Computed values

Task: estimate the DFT-r2SCAN result for an extra H atom in amorphous WN (in one cell, at the most stable site, with nearby atoms N 1.03, N 2.32, N 2.38 Å away, without zero-point energy) (remark: not checked against measurements; a learned potential made the glass).
Answer: dissolution energy per atom from gaseous H₂ at the most stable site -0.38 eV

Q: What does r2SCAN+rVV10 give for the reaction In* + WF6(g) → [1 W in In's place, with 3 F adsorbed]* + InF3(g) at a top In atom (originally bonded to 5 O) on bare bixbyite In2O3(111) (1.78 nm² cell) (remark: not checked against measurements)?
A: The conversion reaction energy is -0.32 eV.

Task: estimate the RPBE//rev-vdW-DF2 result for ring-opening reaction of cyclo[CCCHCHCHCH]* to adsorbed CCHCHCHCHC over Ru(101̄5) (remark: not checked against measurements).
Answer: reaction energy for separately adsorbed reactants and products -0.60 eV

Task: estimate the HSE06 on r2SCAN geometries result for an O atom (bonded to 1 In, 1 Ga and 2 Zn; 3.13 Å from the defect) at an O vacancy (charge +2; the missing O was bonded to 3 In and 1 Zn; nearest metals In at 2.2 Å, In at 2.4 Å, In at 2.8 Å, In at 3.3 Å and Zn at 3.5 Å) in low-density a-InGaZnO₄ (ρ = 5.53 g/cm³) (remark: such values missed their lab check; a learned potential made the glass; includes a lasting rearrangement of the glass).
Answer: ¹⁷O NMR quadrupolar coupling parameter C_Q 4.42 MHz

Q: What does DFT-HSE06 give for Pb2Bi2Te5 (space group P-3m1) (r2SCAN structure) (remark: without dispersion, so weakly bound layers or chains may lie too far apart; its Fermi surface is small, so slight doping could change this greatly; it has a gap, or nearly one, in some functional, so may be no metal; this method found a gap on its coarse mesh, which may be false)?
A: The ρ₀λ product along a (constant mean free path approximation) is 379 ×10⁻¹⁶ Ω m², the resistivity–mean free path product for transport along c, constant-λ approximation is 1050 ×10⁻¹⁶ Ω m² and the resistivity scaling figure of merit ρλ (constant-λ approximation, from orientation-averaged σ) is 482 ×10⁻¹⁶ Ω m².

Task: estimate the DFT-r2SCAN result for a Zn atom (neighbours O at 1.96, 1.98 and 2.06 Å; H at 1.67 Å; nearest metal In at 2.92 Å; 1.67 Å from the defect) at interstitial H (charge -1; as H on metal; nearest metals Zn at 1.7 Å, In at 1.8 Å, Ga at 2.8 Å, In at 3.2 Å and Zn at 3.2 Å) in non-crystalline In–Ga–Zn oxide with [In]:[Ga]:[Zn] = 1:3:2 (remark: not checked against measurements; a learned potential made the glass; the structure isn't a minimum in HSE06; usually not the lowest form at this charge; without the cell's charged background, about 0.2 eV higher per unit of positive charge; with the core hole its sign may differ).
Answer: initial-state Zn 1s binding energy relative to the average for zinc in the defect-free film 0.50 eV and initial-state chemical shift of the Zn 1s XPS binding energy from the same atom's defect-free value 0.67 eV

Task: estimate the r2SCAN+rVV10//rev-vdW-DF2 result for breakdown of CHCHCHCHC already adsorbed on rhodium (111) into CHCHCHC* and CH* (remark: not checked against measurements; the slab's lower magnetic state isn't used).
Answer: reaction energy for separately adsorbed reactants and products -0.03 eV

Q: What does B3LYP-D4/C-PCM with no outer waters give for Co(C₄H₃O₆)(H₂O)₃⁻ (aq) (octahedral, quartet, ligand bound by 1 alcohol O, 1 alcohol OH and 1 carboxyl O, protonated at coordinated alcohol O; ligand, in any protonation state: L-tartrate)?
A: The highest harmonic vibrational frequency is 3829 cm-1.

Task: estimate the LAK + Boltzmann transport with a constant relaxation time result for Zr₅NiSb₃ (space group P6₃/mcm) (relaxed using the r2SCAN functional) (remark: the same calculation in r2SCAN missed its lab check on Hall coefficients for a constant mean free path; the mean Hall coefficient's sign depends on the scattering that is assumed; so anisotropic that a polycrystal's value can lie far from the mean).
Answer: ordinary R_H at 295 K (H ∥ a, low-field limit, negative if electron-like) -0.057 ×10⁻¹⁰ m³/C, low-field ordinary Hall coefficient R_H at 295 K for B ∥ c -8.31 ×10⁻¹⁰ m³/C and ordinary R_H at 295 K (low-field limit, directional average, negative if electron-like) -2.81 ×10⁻¹⁰ m³/C

Q: What does DFT-r2SCAN give for a zirconium interstitial in monoclinic ZrO₂ (ground-state structure at each charge state q) (remark: not checked against measurements)?
A: The ΔV_rel (q = +3, E_F = E_V) is 19.0 Å3 and the defect relaxation volume in charge state +3 at E_F = E_CBM is 19.3 Å3.

Task: estimate the DFT-HSE06 result for an interstitial platinum atom in alpha-quartz SiO₂ (space group P3₂21) (charge +1, spin 1/2, about C2 symmetry, nucleus: O with 2 Si at 1.63 to 1.64 Å, 2.52 Å from the atom with the most spin, mean of 2 alike).
Answer: oxygen-17 hyperfine interaction tensor eigenvalue closest to zero -23.9 MHz, intermediate-magnitude principal value of the ¹⁷O hyperfine tensor -24.0 MHz, ¹⁷O principal hyperfine coupling constant (largest in magnitude) -49.7 MHz and core-polarization contribution to the ¹⁷O isotropic hyperfine coupling constant 6.46 MHz

Task: estimate the DFT-HSE06 result for H interstitial close to the Si(111)/SiO₂ interface (host a-SiO₂, depth from interface 2: 0.1 Å, bonded neighbors: 2 Si at q = +1, 1 Si at q = -1) (remark: one site in one model; this method missed its lab check; includes rebonding).
Answer: total mass-weighted displacement, +1/-1 7.4 amu^½ Å